DFT results

compound & space group & functional & volume [Å³/atom] \\
\hline
ZnPt₄SrSb & R-3 & DFT (r2SCAN) & 18.6 \\